Computed values

formula & space group & system & method & remark & result \\
\hline
Zr$_{2}$Ni$_{3}$Si$_{4}$ (zirconium nickel silicide) & #64 & r²SCAN geometry, a < c < b setting & r2SCAN + spin-orbit coupling + Boltzmann transport with a constant relaxation time & the same calculation in r2SCAN missed its lab check on Hall coefficients for a constant mean free path; a component's sign depends on the scattering that is assumed; so anisotropic that a polycrystal's value can lie far from the mean & ordinary R$_{H}$ at 295 K (H ∥ a, low-field limit, negative if electron-like) 15.4 ×10⁻¹⁰ m³/C; low-field Hall coefficient R$_{0}$ for H ∥ b at T = 295 K 3.26 ×10⁻¹⁰ m³/C; low-field ordinary Hall coefficient R$_{H}$ at 295 K for B ∥ c 0.999 ×10⁻¹⁰ m³/C; ordinary ⟨R$_{H}$⟩ (295 K, B → 0, orientation average) 6.56 ×10⁻¹⁰ m³/C \\
AlN(10$\bar{1}$0) fully covered with Al-NH$_{2}$ and N-H groups (one NH$_{2}$ per top Al, one H per top N) & - & C atom (in C3H9AlNO; bonded to H, O and 2 C) of the adsorbed product of the step N-AlMe(OiPr)* + NH3 → N-Al(NH2)(OiPr)* + CH4 (earlier: AlMe2(OiPr) monomer binds at N-H and loses Me as CH4), adsorption density 1.08 nm⁻² & PBEsol ΔSCF on r2SCAN+rVV10 geometries & its lab check passed, but had no case like this; the product may have lower forms & C 1s XPS peak position on a binding-energy scale zeroed at the adsorbate-free surface's vacuum level and calibrated with one measured line 290.91 eV \\